Calculated properties

amorphous HfO2 with 6.7 F per nm², surface Hf atom (bonded to 6 O, and to O of the adsorbate; 3.8 Å below the adsorbate-free surface's top heavy atom) beside reacted MoO2Cl2 (split into ClMoO2 (on Hf and O) and Cl (on Hf)), coverage 0.84 per nm² by r²SCAN ΔSCF on r²SCAN+rVV10 geometries (remark: its lab check passed, but had no case like this; one small patch, and a learned potential made the glass; the surface is metastable, as it has a lower form; its calibration, in a metal, may not carry over; other products may be lower; less sure for a transition metal in a compound) => core-level Hf 4f7/2 binding energy (from the vacuum level of the adsorbate-free surface, calibrated to one measured line) 22.12 eV